Computed values

Within MS1, a magnesium dopant on a titanium site in TiAl2 in I41/amd (dopant: Mg, 12.5%) is found to have a N(E) within ~0.4 eV of E_F of 0.415 states/eV per atom.
Within r2SCAN, Sc3AsS in P21/m is found to have a N(E) within ~0.4 eV of E_F of 0.609 states/eV per atom.